Calculations on Si(110) (Fd-3m) covered by ScAlN2(010) (Pmc2_1) [wurtzite (10-10)], coincidence cell 3 with r²SCAN+rVV10 with HSE06 band edges yield a valence band offset of ScAlN2 with respect to Si of -2.40 eV and a conduction band offset of ScAlN2 with respect to Si of 0.695 eV. Calculations on β-AlIn0.25Ga0.75O3/β-Al1.25Ga0.75O3 on β-Al0.75In0.25GaO3(010) with a dielectric-dependent hybrid+SOC (remark: this method failed a lab check: barrier for holes) yield a valence band offset of β-AlIn0.25Ga0.75O3 with respect to β-Al1.25Ga0.75O3 of -0.0130 eV. Calculations on SiO2 (I-42d) with r2SCAN yield a net magnetic moment μ of 0.00 μB/atom. Calculations on the In(001) (I4/mmm)/Tc(0001) (P6_3/mmc) interface, coincidence cell 2 with r²SCAN+rVV10 yield a work of separation per unit area of 2.64 J m⁻², a shortest interatomic distance across the interface of 2.78 Å and a contact potential V_c of -0.659 eV. Calculations on P63/mmc Ti2AlN(0001) on P212121 Ag2SiO3(010) with r²SCAN+rVV10 yield a shortest interatomic distance across the interface of 2.04 Å and an interface dipole potential of -0.343 eV. With r²SCAN+rVV10 with HSE06 band edges, we obtain for Pb2ZrTiO6(100) (I4mm) [perovskite (110)] covered by ZnSiAs2(110) (I-42d) a valence band offset of ZnSiAs2 with respect to Pb2ZrTiO6 of 2.41 eV. With r2SCAN, we obtain for O3Sc2 (R-3c) a calculated band gap of 4.75 eV. In the lab, O3Sc2 (Ia-3) shows a band gap of 6.0 eV (approximate). Calculations on Sb2Te3(0001) (R-3m) covered by ZnS(0001)A (P6_3mc) [4H polytype] with r²SCAN+rVV10 with HSE06 band edges yield a valence band offset of ZnS with respect to Sb2Te3 of -1.89 eV and a conduction band offset of ZnS with respect to Sb2Te3 of 1.34 eV. Calculations on I4/mcm CuAl2(110) on P-4m2 InGaAs2(100) [zincblende (110)] with r²SCAN+rVV10 (remark: this method failed a lab check: work of separation) yield a work of separation per unit area of 1.14 J m⁻². With r²SCAN+rVV10, we obtain for the CaS(100) (Fm-3m)/PdF4(100) (Fdd2) interface a work of separation per unit area of 2.20 J m⁻², a shortest interatomic distance across the interface of 2.12 Å and an interface dipole potential of -5.50 eV. Calculations on Au(100) (Fm-3m) on Ba3P14(010) (P2_1/c) with r²SCAN+rVV10 with HSE06 band edges (remark: this method failed a lab check: a barrier's change between two metals on one substrate) yield an n-type Schottky barrier of 0.977 eV and a p-type Schottky barrier of 1.46 eV. Calculations on Zn2SnO4(010) (Imma) [spinel (110)] covered by AgGaTe2(110) (I-42d) with r²SCAN+rVV10 with HSE06 band edges yield a valence band offset of AgGaTe2 with respect to Zn2SnO4 of 2.16 eV and a conduction band offset of AgGaTe2 with respect to Zn2SnO4 of 0.402 eV. With r2SCAN, we obtain for SiTi2 (I4/mcm) a r2SCAN work of adhesion to Al(111) of 3.38 J m⁻² and a r2SCAN wetting ratio with Al(111) of 1.793. With r²SCAN+rVV10, we obtain for Fm-3m ZrC(100) on Fm-3m Li3Sb(111) (remark: this method failed a lab check: work of separation) a work of separation per unit area of 1.09 J m⁻². Calculations on P-3m1 Cs2PtC2(10-10) on P42/mnm SnO2(100) with r²SCAN+rVV10 yield a work of separation per unit area of 0.550 J m⁻², a shortest interatomic distance across the interface of 2.94 Å and an interface dipole potential of -3.55 eV. Calculations on Cu3Au(111)/single-layer BiOCl with r²SCAN+rVV10 with HSE06 band edges (remark: this method failed a lab check: a barrier's change between two contacts, against spectra) yield a p-type Schottky barrier of 3.70 eV.